DFT results

[r²SCAN] L21 MnFe2Si, +2.4% shear deformation between [110] and [001] (remark: without LO-TO splitting): highest optical phonon frequency at Γ = 368 cm^-1
[PBEsol] InGaBP3 (space group No. 44): transverse elastic wave velocity in the polycrystal = 3.479 km/s, elastic Debye temperature θ_D = 436.0 K